Simulation summary

zinc blende CdS (+1.6% [111] uniaxial strain) was studied in DFT (PBEsol), where its strain energy Es equals 1.373 meV atom⁻¹ and its applied uniaxial stress (σ > 0 for tension) equals 1.131 GPa.
rhombohedral Pt-Cu compound Pt2Cu3 (space group #166) was studied in hybrid DFT (HSE06) (remark: without LO-TO splitting), where its ω_max(Γ) equals 231 cm-1.
Within PET-OMat-S (machine-learned potential), hexagonal Sc-Pt-In compound ScPt2In (space group #194) is found to have a Voigt–Reuss–Hill shear modulus of 30.45 GPa, a VRH Young's modulus of 84.91 GPa, a c11 of 198.6 GPa, a c12 of 119.1 GPa, a c13 of 100.2 GPa and a c33 of 176.7 GPa.
Within M08-SO, chalcopyrite ZnSnAs2 (space group I-42d) is found to have a calculated Eg (direct) of 1.928 eV. In experiments on ZnSnAs2 (I-42d), the band gap is 0.7 eV.